First-principles data

Q: What does transition-state theory on optB88-vdW//r2SCAN+rVV10 give for the reaction MoOF4 → MoOF4* (between the inhibitors) at a full inhibitor layer of butanethiol (bound by BuSH → C4H9S* + ½ H2; 6.1 per nm²), less one molecule per cell, on bare W(110) slab (A = 1.48 nm², P = 10 Pa) (remark: not checked against measurements; from a constrained structure, not a true saddle; the adsorbed precursor is ionized, so this holds only at about one per cell; the reference layer relaxed to a lower form; the top may be a constrained point on the way into the layer; with estimated vibrations)?
A: The log10 of the net rate per site in s⁻¹, ignoring competing reactions (250 °C) is 4.2, the log10 of the net rate per site in s⁻¹, ignoring competing reactions (400 °C) is 4.1 and the log10 of the net rate per site in s⁻¹, ignoring competing reactions (550 °C) is 1.5.

Q: What does transition-state theory on r2SCAN+rVV10 give for bis(cyclopentadienyl)nickel adsorbed on a full inhibitor layer of aniline (bound by aniline → C6H6N* + ½ H2; 4.5 per nm²), less one molecule per cell, on clean TiN(100) surface (A = 1.78 nm² per cell) (remark: not checked against measurements; with estimated vibrations)?
A: The Arrhenius activation energy of molecular desorption (250 °C) is 0.58 eV, the log10 of the prefactor of molecular desorption in s⁻¹ (250 °C) is 16.7, the log10 of the rate constant of molecular desorption in s⁻¹ (150 °C) is 9.7, the log10 of the rate constant of molecular desorption in s⁻¹ (250 °C) is 11.1 and the log10 of the rate constant of molecular desorption in s⁻¹ (350 °C) is 12.0.

Q: What does transition-state theory on optB88-vdW//r2SCAN+rVV10 give for the reaction Ru(tmm)(CO)3 → Ru(tmm)(CO)2* + CO (Ru(tmm)(CO)3 = tricarbonyl(trimethylenemethane)ruthenium) at a full inhibitor layer of (dimethylamino)trimethylsilane (bound by SiMe3(NMe2) + H* → SiC3H9* + C2H7N; 2.5 per nm²), less one molecule per cell, on hydroxylated α-cristobalite SiO2(101) (4.9 single silanols/nm²) (A = 1.63 nm², P = 10 Pa) (remark: not checked against measurements; with estimated vibrations)?
A: The log10 of the rate constant of the reaction from the adsorbed state in s⁻¹ (250 °C) is -3.5.

Task: estimate the rev-vdW-DF2//r2SCAN+rVV10 result for the reaction O-H* + HfCp(NMe2)3 → O-Hf(C5H5)(NMe2)2* + HNMe2 (HfCp(NMe2)3 = (cyclopentadienyl)tris(dimethylamido)hafnium) at a full inhibitor layer of 1-octanethiol (bound by OctSH + OH* → C8H17S* + H2O; 4.2 per nm²), less one molecule per cell, on amorphous HfO2 with 6.7 OH per nm² (1.19 nm² cell) (remark: not checked against measurements; a surface atom is drawn up, over an unknown barrier; one patch of a glass that a learned potential made; the top may be a constrained point on the way into the layer).
Answer: transition-state energy (relative to the separated reactants) 1.50 eV and shift of the transition-state energy by the inhibitor (inhibited less uninhibited surface, each at its best site) 2.91 eV

Q: What does r2SCAN+rVV10 give for the reaction MoCl5 → MoCl4* + Cl* at a full inhibitor layer of aniline (bound by aniline → C6H6N* + ½ H2; 3.3 per nm²) on bare Ru(10-10) slab (A = 0.92 nm² per cell) (remark: its electronic state is in doubt; r2SCAN+rVV10's magnetism here may be an artefact; the inhibitors move aside, over an unknown barrier)?
A: The reacting Mo-Cl distance at the transition state is 2.97 Å, the reacting Mo-Ru distance at the transition state is 3.91 Å and the reacting Cl-Ru distance at the transition state is 2.68 Å.

Q: What does transition-state theory on optB88-vdW//r2SCAN+rVV10 give for the reaction Ru(chd)(CO)3 → RuC8H7O2* + H* + CO* (in which further bonds part too; Ru(chd)(CO)3 = tricarbonyl(1,3-cyclohexadiene)ruthenium) on bare Cu(111) slab (A = 0.88 nm², P = 10 Pa) (remark: r2SCAN+rVV10 missed its lab check on sticking probabilities; a lower, reacted state exists; assumes that the H is carried off; other bonds change too)?
A: The log10 of the net rate per site in s⁻¹, ignoring competing reactions (250 °C) is -6.7, the log10 of the net rate per site in s⁻¹, ignoring competing reactions (350 °C) is -5.9 and the log10 of the net rate per site in s⁻¹, ignoring competing reactions (450 °C) is -5.3.